Compound  Space group  Case  Theory  Remark  net spin magnetisation per cell [μ_B]  Maximum spin magnetic moment on a single atom [μ_B]
2H-BaNiO3  P63/mmc  Au substituting for Ni, 1 in 6  DFT (r2SCAN)  -  1  0.461
CdZn5S6  Cm  neutral Zn vacancy (site 4 of 5), 24-atom cell  AK13  doubtful: the moment doesn't fit the electron count, so bands are partly filled on this k-mesh  1.704  0.315
tantalum(V) oxide  Cmmm, No. 65  substitutional chromium impurity at the tantalum site, 1 in 8  DFT-PBEsol  -  1  0.828
double perovskite MgLa₂GeO₆  -  substitutional niobium impurity at the germanium site, 1 in 4  DFT (LDA)  -  0.999  0.573